Computed values

Rh₂SrSiP [#107] was studied in r2SCAN, where its worst-axis ρ0λ equals 17.6 ×10⁻¹⁶ Ω m².

AlGaPdNi [#216] was studied in r2SCAN, where its N(EF) equals 0.36 per eV per atom.

Al₈LaSr₃ [#160] was studied in r2SCAN, where its second-order elastic constant C11 equals 113 GPa, its second-order elastic constant C12 equals 26.8 GPa, its second-order elastic constant C13 equals 28.1 GPa, its second-order elastic constant C33 equals 114 GPa, its second-order elastic constant C44 equals 42.9 GPa and its second-order elastic constant C14 equals 0.9 GPa.

AlAg [#59] was studied in r2SCAN, where its Ag-4d N(EF) per eV per Ag atom equals 0.046 and its Al-3p N(EF) per eV per Al atom equals 0.23.